First-principles data

crystal & symmetry & case & theory & remark & result \\
\hline
Y2TiCoSi2 & P-4m2 & - & PBEsol+SOC & - & density of electronic states g(E) within roughly 0.2 eV on either side of the Fermi level 0.999 states/eV per atom; maximum site-projected spin moment 0.199 μ_B; maximum absolute local orbital moment 0.004 μ_B \\
Sn$_{3}$S$_{4}$Te$_{2}$ & P3m1, no. 156 & - & v2-sregTM & - & density of electronic states g(E) within roughly 0.2 eV on either side of the Fermi level 0.243 states/eV per atom \\
Sn$_{3}$Se$_{4}$Te$_{2}$ & P3m1, no. 156 & - & rev-vdW-DF2 & - & density of electronic states g(E) within roughly 0.2 eV on either side of the Fermi level 0.473 states/eV per atom \\
TaMoCo4Al2 & P4/mmm & +1.5% biaxial strain in the (001) plane & MGGAC & - & density of electronic states g(E) within roughly 0.2 eV on either side of the Fermi level 0.307 states/eV per atom; near-E$_{F}$ spin polarization 95.48 %; maximum site-projected spin moment 1.312 μ_B \\
CO2 & Fm-3m & - & TASK & - & density of electronic states g(E) within roughly 0.2 eV on either side of the Fermi level 0.592 states/eV per atom; ⟨v$_{F}$⟩ 4.162 10⁵ m/s \\
PtCo$_{3}$ & I4/mmm, no. 139 & -3% uniaxial strain along [001] & DFT (r2SCAN) & - & density of electronic states g(E) within roughly 0.2 eV on either side of the Fermi level 0.894 states/eV per atom; near-E$_{F}$ spin polarization -71.71 %; maximum site-projected spin moment 2.000 μ_B \\
CuCd$_{7}$ & Cmmm, no. 65 & - & DFT-PBEsol & - & density of electronic states g(E) within roughly 0.2 eV on either side of the Fermi level 0.286 states/eV per atom \\
AlFe$_{3}$Ta$_{2}$ & P4/mmm, no. 123 & - & DFT (r2SCAN) & - & density of electronic states g(E) within roughly 0.2 eV on either side of the Fermi level 0.477 states/eV per atom; near-E$_{F}$ spin polarization 64.72 %; maximum site-projected spin moment 1.635 μ_B \\
Al$_{3}$Pd$_{4}$La$_{2}$Si & P-4m2, no. 115 & +2.4% biaxial strain in the (100) plane & optB86b-vdW & - & density of electronic states g(E) within roughly 0.2 eV on either side of the Fermi level 0.642 states/eV per atom \\
TiSe (titanium monoselenide) & Pnma, no. 62 & +1.6% uniaxial strain along [001] & DFT (r2SCAN) & - & density of electronic states g(E) within roughly 0.2 eV on either side of the Fermi level 0.531 states/eV per atom; elastic strain energy 1.648 meV atom⁻¹; uniaxial tensile stress (negative in compression) 1.958 GPa \\
V$_{2}$Nb$_{2}$Si$_{3}$ & C2/m, no. 12 & - & HSE12s+SOC & - & density of electronic states g(E) within roughly 0.2 eV on either side of the Fermi level 0.465 states/eV per atom \\
Cu$_{5}$Ag$_{2}$ & I4/mmm, no. 139 & started as Immm & DFT (r2SCAN) & - & density of electronic states g(E) within roughly 0.2 eV on either side of the Fermi level 0.290 states/eV per atom; relative energy E$_{rel}$ (reference: I4/mmm structure) 0.73 meV atom⁻¹ \\
ordered Ba$_{0.5}$Sr$_{0.5}$Ni$_{3}$ & R-3m, no. 166 & at 6 GPa & MS1 & - & density of electronic states g(E) within roughly 0.2 eV on either side of the Fermi level 0.772 states/eV per atom \\
Sn$_{4}$NiPd$_{2}$ & R-3m, no. 166 & +4.5% uniaxial strain along [1-100], other dimensions held & DFT (r2SCAN) & - & density of electronic states g(E) within roughly 0.2 eV on either side of the Fermi level 0.376 states/eV per atom; elastic strain energy 17.38 meV atom⁻¹; uniaxial tensile stress (negative in compression) 5.825 GPa \\
GaPdTa$_{6}$ & Pm-3, no. 200 & - & LAK & - & density of electronic states g(E) within roughly 0.2 eV on either side of the Fermi level 1.263 states/eV per atom \\
Zn$_{3}$Pd$_{2}$ & P-3m1, no. 164 & - & hybrid DFT (HSE06) & - & density of electronic states g(E) within roughly 0.2 eV on either side of the Fermi level 0.274 states/eV per atom \\
NbP$_{2}$ (niobium diphosphide) & P6/mmm, no. 191 & - & MS-B86bl & - & density of electronic states g(E) within roughly 0.2 eV on either side of the Fermi level 0.677 states/eV per atom; ⟨v$_{F}$⟩ 6.275 10⁵ m/s \\
V6CrGe & Pm-3 & - & DFT (LDA) & - & density of electronic states g(E) within roughly 0.2 eV on either side of the Fermi level 0.869 states/eV per atom \\
NiCo$_{3}$ & Pm-3m, no. 221 & at 8 GPa & DFT (LDA) & - & density of electronic states g(E) within roughly 0.2 eV on either side of the Fermi level 1.060 states/eV per atom; ⟨v$_{F}$⟩ 2.958 10⁵ m/s; near-E$_{F}$ spin polarization -71.28 %; maximum site-projected spin moment 1.666 μ_B \\
PtPdTe3Se & P3m1 & - & HSE12s & - & density of electronic states g(E) within roughly 0.2 eV on either side of the Fermi level 0.296 states/eV per atom \\
Sc$_{3}$MgO & Cmcm, no. 63 & - & optB88-vdW & - & density of electronic states g(E) within roughly 0.2 eV on either side of the Fermi level 0.812 states/eV per atom \\
AuW$_{4}$GeC$_{2}$ & P-6m2, no. 187 & - & rMS-RPBEl & - & density of electronic states g(E) within roughly 0.2 eV on either side of the Fermi level 0.551 states/eV per atom \\
Pb2NbO4 & I4/mmm & - & LAK & - & density of electronic states g(E) within roughly 0.2 eV on either side of the Fermi level 0.425 states/eV per atom \\
Zr2Co2Li & Immm & -3% uniaxial strain along [010] & MS2 & doubtful: the average over energy may be far from the value at the Fermi level itself, and can even change the other way & density of electronic states g(E) within roughly 0.2 eV on either side of the Fermi level 0.800 states/eV per atom \\